| Compound | Case | Theory | Remark | C_Q(⁶⁷Zn) [MHz] |
|---|---|---|---|---|
| amorphous gallium zinc oxide with an atomic Ga:Zn ratio of 1:5 | Zn atom (bonded to 4 O at 1.88 to 2.04 Å), defect-free, quenched sample 4 | LAK on r2SCAN geometries | such values missed their lab check; a learned potential made the glass | 24.7 |
| amorphous InGaZnO_x (In/Ga/Zn molar ratio 1/3/6) | Zn atom (bonded to 4 O; 3.90 Å from the defect) at interstitial H (charge +1; as a hydroxyl; nearest metals Ga at 2.4 Å, Zn at 2.6 Å, Zn at 2.6 Å, Ga at 2.8 Å and Zn at 3.1 Å) | LAK on r2SCAN geometries | such values missed their lab check; a learned potential made the glass | 24.7 |